First-principles data

Crystal & Symmetry & System & Method & Remark & Theoretical band gap [eV] \\
\hline
ordered InTe$_{0.5}$Se$_{0.5}$ & #160 & - & PBEsol+D3 & doubtful: the gap is so narrow that the bands may be crossed or inverted & 0.06 \\
AlAgCo$_2$ & #156 & uniaxial strain ∥ [1$\bar{1}$00]: +1% & DFT-PBEsol & - & 0.00 \\